Simulation summary

Crystal	Symmetry	Case	Method	Remark	Result
silicon carbodiimide nitride	Aea2	Li_Si	r²SCAN	this charge state isn't settled	distance from the Li atom to its nearest neighbour, N (charge -3) 1.97 Å; displacement of the Li atom from the lattice site (charge -3) 0.23 Å
GaAl7N8	Cm	Li_Ga, ordered phase of the alloy	DD-RSH-CAM	-	distance from the Li atom to its nearest neighbour, N (charge -1) 1.95 Å; displacement of the Li atom from the lattice site (charge -1) 0.23 Å; distance from the Li atom to its nearest neighbour, N (charge -2) 2.01 Å; displacement of the Li atom from the lattice site (charge -2) 0.01 Å